DFT results

[MACE-MPA-0 (machine-learned potential)] PdNi3 (R-3m): cell volume per atom = 12.2 Å³/atom
[LDA] As4ScSn3 (Pm-3m): average DOS within approximately ±0.2 eV of the Fermi level = 0.257 states/eV per atom, G_Hill = 44.13 GPa, Young's modulus E in the Hill approximation = 112.1 GPa, C11 = 192.8 GPa, C12 = 25.61 GPa, C44 = 27.93 GPa
[GW (G₀W₀@PBE)] MoSeTe (P-3m1), +2% biaxial strain in the (0001) plane (remark: doubtful): theoretical electronic band gap = 0.70 eV
[PBE] ordered LiTa0.5Nb0.5O3 (R3), +0.75% biaxial strain in the (0001) plane: strain component in the direction normal to (0001) = -0.418 %